When C20H18F8I2N4O2 (P-1) is calculated with r²SCAN with spin–orbit coupling, the spin splitting of the valence band is 0.00 meV, the linear spin-splitting coefficient for holes is 0.00 eV Å, the spin splitting ΔCB is 0.00 meV and the conduction-band spin-splitting coefficient α is 0.00 eV Å.

When alpha-VBiPb2O6 is calculated with r²SCAN+rVV10, the average Pb Bader charge is 1.41 e, the average Bi Bader charge is 1.95 e, the average V Bader charge is 2.22 e and the average O Bader charge is -1.17 e.

We ran r2SCAN meta-GGA on YScNiCu (F-43m) and found that its enthalpy of formation is -0.28 eV atom⁻¹.

We ran r2SCAN meta-GGA on La8CuGa2 intermetallic (C2/m) and found that its ωp is 2.17 eV, its rms Fermi velocity ⟨v_F²⟩^(1/2) is 2.50 ×10⁵ m/s, its ρ0λ product is 28.0 ×10⁻¹⁶ Ω m², its minimum plasma energy ħω_p is 1.80 eV, its largest principal plasma frequency is 2.33 eV and its ρλ product along the best axis is 24.3 ×10⁻¹⁶ Ω m².